a single Cu adatom at an Si-substituted close-packed step of Cu(100), with every second edge atom replaced by Si was studied in transition-state theory on PBEsol with r²SCAN+rVV10's prefactor (remark: the same calculation in r2SCAN+rVV10 missed its lab check on barriers; the added element's arrangement is assumed), where its rate per path of descending the step by a hop (25 °C) equals 29 s⁻¹, its rate per path of descending the step by a hop (100 °C) equals 5100 s⁻¹, its rate per path of descending the step by a hop (250 °C) equals 1.8e+06 s⁻¹ and its rate per path of descending the step by a hop (400 °C) equals 4.7e+07 s⁻¹.

Within transition-state theory on RPBE with PBEsol's prefactor, an isolated Rh adatom at an Co-alloyed B-type step edge on Rh(111) (Co in alternate edge sites) (remark: the same calculation in r2SCAN+rVV10 missed its lab check on barriers; the added element's arrangement is assumed) is found to have a rate per path of descending the step by a hop (25 °C) of 20000 s⁻¹, a rate per path of descending the step by a hop (100 °C) of 800000 s⁻¹, a rate per path of descending the step by a hop (250 °C) of 5.3e+07 s⁻¹ and a rate per path of descending the step by a hop (400 °C) of 5.4e+08 s⁻¹.